DFT results

| Crystal | Space group | Theory | Result |
|---|---|---|---|
| In2AlP3 | I-4m2 | DFT (r2SCAN) | elastic constant (C11) 137 GPa; elastic constant (C12) 32.8 GPa; elastic constant (C13) 58.2 GPa; elastic constant (C33) 109 GPa; elastic constant (C44) 50.7 GPa; elastic constant (C66) 26.3 GPa |
| monoclinic La15GdO24 | C2, No. 5 | r²SCAN and HSE06 | elastic constant (C11) 181 GPa; elastic constant (C12) 96.2 GPa; elastic constant (C13) 81.9 GPa; elastic constant (C22) 165 GPa; elastic constant (C23) 98.0 GPa; elastic constant (C33) 183 GPa |
| orthorhombic CdZnO2 | Cmc21, No. 36 | DFT (r2SCAN) | elastic constant (C44) 50.9 GPa; elastic constant (C55) 38.3 GPa; elastic constant (C66) 12.3 GPa |
| monoclinic BeSiAsP | Cc, No. 9 | DFT (r2SCAN) | elastic constant (C44) 85.3 GPa; elastic constant (C55) 85.2 GPa; elastic constant (C66) 52.8 GPa; elastic constant (C15) 0.0 GPa; elastic constant (C25) 0.0 GPa; elastic constant (C35) -1.1 GPa |
| rhombohedral Al4B6O15 | R3, No. 146 | DFT (r2SCAN) | elastic constant (C15) 2.0 GPa |
| monoclinic CuBeGaSe3 | Cm, No. 8 | DFT (r2SCAN) | elastic constant (C46) -10.1 GPa |
| orthorhombic KCu2VSe4 | Ama2, No. 40 | DFT (r2SCAN) | elastic constant (C11) 39.1 GPa; elastic constant (C12) 13.8 GPa; elastic constant (C13) 11.1 GPa; elastic constant (C22) 32.9 GPa; elastic constant (C23) 15.2 GPa; elastic constant (C33) 71.1 GPa |
| tetragonal Ca4Sb2S | I-42d, No. 122 | r²SCAN+rVV10 and r²SCAN | elastic constant (C11) 85.7 GPa; elastic constant (C12) 31.0 GPa; elastic constant (C13) 18.7 GPa; elastic constant (C33) 69.5 GPa; elastic constant (C44) 13.5 GPa; elastic constant (C66) 23.2 GPa |
| monoclinic Zn2Si2SbAs3 | C2, No. 5 | DFT (r2SCAN) | elastic constant (C44) 55.3 GPa; elastic constant (C55) 39.6 GPa; elastic constant (C66) 57.5 GPa; elastic constant (C15) -14.8 GPa; elastic constant (C25) 2.1 GPa; elastic constant (C35) 12.4 GPa |
| orthorhombic La3AlSe6 | Cmc21, No. 36 | r²SCAN+rVV10 and r²SCAN | elastic constant (C11) 94.3 GPa; elastic constant (C12) 35.6 GPa; elastic constant (C13) 39.5 GPa; elastic constant (C22) 82.0 GPa; elastic constant (C23) 31.7 GPa; elastic constant (C33) 96.8 GPa |
| monoclinic Li2CoSnS4 | Pc, No. 7 | r²SCAN and PBEsol+U | elastic constant (C11) 79.2 GPa; elastic constant (C12) 24.8 GPa; elastic constant (C13) 25.4 GPa; elastic constant (C22) 71.7 GPa; elastic constant (C23) 33.6 GPa; elastic constant (C33) 61.0 GPa |
| orthorhombic Al5Sb3Te3 | Pmm2, No. 25 | r²SCAN+rVV10 and r²SCAN | elastic constant (C44) 27.3 GPa; elastic constant (C55) 31.6 GPa; elastic constant (C66) 11.8 GPa |